Computed values

monoclinic HfO2 (P21/c), Nb on Hf's site next to Si on Hf's site, net spin 1 μB at charge +2 and 0 μB at charge +1 by hybrid DFT (HSE06) (remark: the same atoms are lower as another defect; such energies were too low in their lab check) => vertical emission energy for radiative capture of an electron by the defect in charge state +2 3.70 eV